First-principles data

BaLaBiZrO6 in R3 / DFT-r2SCAN / hole eff. mass (directional harmonic avg.) 1.616 m₀ / median optical transition energy 7.596 eV
CClN in R3m / r2SCAN+D3(BJ) / hole eff. mass (directional harmonic avg.) 1.812 m₀
HfHg3Se2Br6 in P2_1/c / DFT-PBEsol / hole eff. mass (directional harmonic avg.) 1.183 m₀
CaMnCl4 in P2/m / MGGAC (remark: doubtful) / hole eff. mass (directional harmonic avg.) 2.094 m₀
C10H8N2S2 in P2_1/c, under 2 GPa / r2SCAN+D3(BJ)-ATM (remark: doubtful) / hole eff. mass (directional harmonic avg.) 1.125 m₀
Cs2AgBiCl6 double perovskite in Fm-3m / GLLB-SC / hole eff. mass (directional harmonic avg.) 0.514 m₀
ordered PbSe0.5Te0.5, ultrathin sheet / DFT-r2SCAN / hole eff. mass (directional harmonic avg.) 0.141 m₀
Sr2Te3 in P-1 / DFT-HSE06 (remark: doubtful) / hole eff. mass (directional harmonic avg.) 0.723 m₀
BiSbSe2Te in R-3m / mBEEF / hole eff. mass (directional harmonic avg.) 0.826 m₀
Ti3SrO7 in P2_1/m, ε_[100] = -2%, uniaxial / DFT-r2SCAN / hole eff. mass (directional harmonic avg.) 2.240 m₀ / total energy per atom referenced to zero strain 2.851 meV per atom / tension-positive uniaxial stress -3.557 GPa
Al3AgP2Se2 in P-4m2, lattice fixed to that of AgAl3As2Se2 / HLE17 (remark: doubtful) / hole eff. mass (directional harmonic avg.) 0.747 m₀
C13H6F3I2N in P2_12_12_1 / rVV10 / hole eff. mass (directional harmonic avg.) 1.728 m₀